Calculated properties

HSE06 gives Ca2Cu3 (10-10) (P-3m1) (10.6 Å thick film) (remark: doubtful) a density of states within about 0.2 eV of the Fermi level of 0.471 states/eV per atom.
HSE06 gives NaLiSeO4 (100) (I-4) (7.9 Å thick film) a surface energy of 0.31 J/m².
r²SCAN+rVV10 predicts that a 2D sheet of ZrPt2S2Se4 (Cm) (2-layer) (remark: doubtful) has an electron affinity of 4.93 eV.
r2SCAN gives a (100) film of HgZnSe2 (about 11 Å thick ({10-10} on the underlying hexagonal axes)) an electron affinity of 4.48 eV.